At the MACE-MPA-0+D3(BJ) (machine-learned potential) level, a neutral Cd vacancy (site 4 of 5) in Cd5Zn2STe6 (space group P1) (28-atom cell, from the pure elements) shows a defect formation enthalpy ΔHf of 1.7 eV. At the HSE level, the (010) face of CdCu₂GeS₃Se (space group Cm, #8) (7.8 Å thick film) shows an electron affinity (EA) of 4.0 eV. According to GGA-PBEsol, the K-Zn-Bi compound KZn₄Bi₃ (space group R3̄m, #166) has an atomic volume of 28 Å³/atom. According to EAM (force field), the Au-Cu compound Au₆Cu (space group I4/mmm, #139) (remark: doubtful: the cells may differ in a second way, such as a distortion that only some of them made, so their differences needn't come from the stated change) has an atomic volume of 16 Å³/atom. According to GGA-PBEsol, Be₈Se₇O (space group P3m1, #156) has a mean high-frequency relative permittivity of 6.199, a threshold energy for strong absorption (10 per micrometer) of 4.163 eV, a reflectance R at λ = 589 nm of 21.74 %, a n(589 nm) of 2.747, an extinction coefficient κ (λ = 589 nm) of 0.015 and a n(193 nm) of 2.978. According to MS2, N-site O in NbO-type tungsten mononitride (1 of 12 replaced) (remark: doubtful: it includes the strain energy of another functional's geometry) has a substitution energy of -2.2 eV. At the TM level, Ti₂CSb (space group P6₃/mmc, #194) shows an electronic density of states near the Fermi level (within about 0.2 eV) of 0.680 states/eV per atom. At the optB88-vdW level, Te substituting for Cl (6-fold site) in CsLiCl2 (space group P4/nmm) (1 in 16) (remark: doubtful: it includes the strain energy of another functional's geometry) shows a substitution energy of 4.0 eV.